With LAK on r²SCAN geometries, we obtain for bulk AlN (P63mc) in which lead occupies 2.78% of the aluminum positions (impurity density 1.3×10²¹ cm⁻³) (periodic dopants in charge state q = 0, undoped lattice parameters from r2SCAN, w/o SOC) (remark: not checked against measurements) a theoretical mean energy of the minority-spin in-gap impurity band above the valence band maximum of 3.76 eV, a theoretical minimum energy E_min of the impurity-derived minority-spin gap states (vs. VBM) of 3.58 eV, a theoretical minority-spin in-gap impurity band maximum above the valence band edge of 3.85 eV, a band filling of the minority-spin impurity states in the gap of 0.0 %, an in-gap IB weight on Pb (minority spin, ↓) of 36 % and a contribution of the atoms neighboring Pb to the minority-spin in-gap impurity band of 52 %.
With TASK on r²SCAN geometries, we obtain for AlP (F-43m) at 6.25% C occupancy of the Al site (1.5×10²¹ C atoms per cm³) (periodic dopants in charge state q = 0, undoped lattice parameters from r2SCAN, w/o SOC) (remark: not checked against measurements) a theoretical mean energy of the minority-spin in-gap impurity band above the valence band maximum of 2.13 eV, a theoretical minimum energy E_min of the impurity-derived minority-spin gap states (vs. VBM) of 1.93 eV, a theoretical minority-spin in-gap impurity band maximum above the valence band edge of 2.21 eV, a band filling of the minority-spin impurity states in the gap of 3 %, an in-gap IB weight on C (minority spin, ↓) of 25 % and a contribution of the atoms neighboring C to the minority-spin in-gap impurity band of 43 %.
With TASK on r²SCAN geometries, we obtain for AlSb (space group F-43m) doped with 5.4×10²⁰ cm⁻³ Sn occupying 3.12% of the Al sublattice (neutral dopants in a periodic supercell, lattice constants fixed at the undoped r2SCAN+rVV10 values, without SOC) (remark: not checked against measurements) a theoretical mean energy of the minority-spin in-gap impurity band above the valence band maximum of 1.91 eV, a theoretical minimum energy E_min of the impurity-derived minority-spin gap states (vs. VBM) of 1.58 eV, a theoretical minority-spin in-gap impurity band maximum above the valence band edge of 2.01 eV, a band filling of the minority-spin impurity states in the gap of 8 %, an in-gap IB weight on Sn (minority spin, ↓) of 21 % and a contribution of the atoms neighboring Sn to the minority-spin in-gap impurity band of 51 %.
With HSE06 on r²SCAN geometries, we obtain for cubic BN (F-43m) doped with Mg on 3.12% of the B sites (2.7×10²¹ cm⁻³) (periodic dopants in charge state q = 0, undoped lattice parameters from r2SCAN, w/o SOC) (remark: not checked against measurements; its carriers are neither clearly free nor bound; the valence band edge is ill-defined) a theoretical mean energy of the minority-spin in-gap impurity band above the valence band maximum of 0.33 eV, a theoretical minimum energy E_min of the impurity-derived minority-spin gap states (vs. VBM) of 0.24 eV, a theoretical minority-spin in-gap impurity band maximum above the valence band edge of 0.52 eV, a band filling of the minority-spin impurity states in the gap of 52 %, an in-gap IB weight on Mg (minority spin, ↓) of 5 % and a contribution of the atoms neighboring Mg to the minority-spin in-gap impurity band of 42 %.
With LAK on r²SCAN geometries, we obtain for Ge-doped InAlP₂ (P-4m2, 6.25% of Al sites substituted, 6.8×10²⁰ cm⁻³) (ordered alloy phase, periodic dopants in the neutral charge state, undoped r2SCAN lattice vectors, spin-orbit effects omitted) (remark: not checked against measurements) a theoretical mean energy of the minority-spin in-gap impurity band above the valence band maximum of 2.22 eV, a theoretical minimum energy E_min of the impurity-derived minority-spin gap states (vs. VBM) of 2.04 eV, a theoretical minority-spin in-gap impurity band maximum above the valence band edge of 2.32 eV, a band filling of the minority-spin impurity states in the gap of 0.0 %, an in-gap IB weight on Ge (minority spin, ↓) of 28 % and a contribution of the atoms neighboring Ge to the minority-spin in-gap impurity band of 40 %.